First-principles data

rock-salt PbTe (No. 225)
functional: r²SCAN
lattice constant a: 6.535 Å
density: 7.967 g/cm³
mean distance to the nearest neighbour: 3.268 Å
mean distance from Pb to its 6 nearest neighbours: 3.268 Å
experimental value: a = 6.46 Å (single crystal, 300 K), density 8.16 g/cm³ (given as specific gravity)

AgAlSe$_{2}$(101) (No. 84), 12.9 Å thick layer
functional: HSE
calculated smallest direct gap: 3.530 eV
experimental value: bulk AgAlSe2 (chalcopyrite, I-42d): band gap 2.55 eV

VPt$_{2}$Ni (No. 22)
functional: HSE
density of states within about 0.4 eV of the Fermi level: 0.606 states/eV per atom

Pd13Ni2 (P-1), (010) surface, 12.6 Å film
functional: HSE
calculated band gap: 0.00 eV

Ba5Sr4Ca4 (P-1), Mg substituting for Sr, 1 in 8
functional: r2SCAN+SOC
remark: doubtful: it includes the strain energy of another functional's geometry
substitution energy: 0.20 eV

Sc$_{2}$N(11$\bar{2}$0) (No. 166), 9.6 Å thick layer
functional: SOGGA
density of states within about 0.2 eV of the Fermi level: 1.040 states/eV per atom

VW$_{4}$Si$_{3}$ (No. 140)
functional: GGA-PBEsol
formation energy: -0.36 eV/atom

TaTi3C4 (Pm-3m), neutral C interstitial, 32-atom cell
functional: rMS-RPBEl
density of states within about 0.4 eV of the Fermi level: 0.247 states/eV per atom